Simulation summary

1. a (111) superlattice of rock-salt MgO and CaO, 2 and 2 cation planes in turn, stress-free: r2SCAN+rVV10 (remark: not checked against measurements) energy relative to 0.5 rock-salt MgO + 0.5 rock-salt CaO 192.6 meV per formula unit